{"formula": "InGaZnO4 in a low-density amorphous state at 5.24 g/cm³", "case": "Ga atom (bonded to 4 O at 1.82 to 1.87 Å) (the 3rd highest in coupling of 3 such), undefected host, quenched structure no. 4", "xc": "r2SCAN", "remark": "such values missed their lab check; a learned potential made the glass", "⁷¹Ga quadrupole coupling constant (C_Q) [MHz]": 12.9, "EFG asymmetry parameter η": 0.72}
{"formula": "amorphous form of Ga2O3", "case": "Ga atom (bonded to 4 O at 1.78 to 1.88 Å), undefected host, quenched structure no. 2", "xc": "HSE06 on r2SCAN geometries", "remark": "such values missed their lab check; a learned potential made the glass", "⁷¹Ga quadrupole coupling constant (C_Q) [MHz]": 23.4}
{"formula": "amorphous In-Ga-Zn oxide (In:Ga:Zn = 1:2:1)", "case": "Ga atom (bonded to 5 O at 1.85 to 2.04 Å) (the lower in coupling of 2 such), defect-free, quenched sample 2", "xc": "r2SCAN", "remark": "such values missed their lab check; a learned potential made the glass", "⁷¹Ga quadrupole coupling constant (C_Q) [MHz]": -4.9, "EFG asymmetry parameter η": 0.79}